Simulation summary

## iron tungstate in P1̄
GGA-PBEsol results
remark: doubtful: it relaxed to a cell whose proportions differ from the given one's by over 8%
net magnetic moment μ: 0.67 Bohr magnetons per atom

## AlCu₃In₂Y₃ in Amm2, Amm2-type order, 67% pairs of dissimilar atoms
BEEF-vdW results
average DOS within approximately ±0.4 eV of the Fermi level: 0.549 states/eV per atom

## scandium oxyiodide in Pmmn
rVV10 results
E_f: -2.82 eV atom⁻¹

## MoTi₂Zn₂Zr in Cmmm
LDA (VWN) results
average DOS within approximately ±0.2 eV of the Fermi level: 0.896 states/eV per atom

## MnCo2Ni in I-4m2
HSE06 hybrid DFT results
net magnetic moment μ: 2.04 Bohr magnetons per atom

## Pd₆SbTl in P4/mmm
WC results
remark: doubtful: it includes the strain energy of another functional's geometry
E_f: -0.30 eV atom⁻¹

## face-centered cubic nickel, -0.75% [111] uniaxial strain
r²SCAN+SOC results
net magnetic moment μ: 0.72 Bohr magnetons per atom
measured: unstrained Ni (Fm-3m): saturation moment per atom = 0.606 μB (at absolute zero)

## Bi₂Cd₃MgSb₂Sr₂ in Cm
HSE06 hybrid DFT results
shortest Sr–neighbor distance in the first coordination shell: 3.369 Å
longest Sr–X distance (X = first-shell neighbor): 3.430 Å

## Zr4C2NO in Cmmm
HSE06 hybrid DFT results
calculated band-gap energy: 0.00 eV

## Rh₃Zn₂ in R3̄m
r2SCAN meta-GGA results
mass per unit volume: 10.54 g/cc
average distance from each atom to its closest neighbor: 2.638 Å
unit-cell parameter a: 2.714 Å
c lattice constant: 32.54 Å
Zn-site bond length averaged over the 12 nearest neighbours: 2.704 Å

## Cl₅Cs₂Sc in P4/mmm
HSE12s results
remark: doubtful
me*: 2.40 m_0

## O₆Ti₂U in C2/m
OFR2 results
remark: doubtful
average DOS within approximately ±0.2 eV of the Fermi level: 0.403 states/eV per atom
spin polarization ratio near the Fermi energy: 91.81 %